We ran DD-RSH-CAM on a substitutional Ir impurity at the Ga site in GaN and found that its PL FWHM (300 K, electron capture, initial charge +2) is 0.57 eV. We ran DD-RSH-CAM on a substitutional Sb impurity at the S site in wurtzite CdS [P63mc] (remark: this method missed its lab check on levels) and found that its PL FWHM (300 K, electron capture, initial charge 0) is 0.39 eV.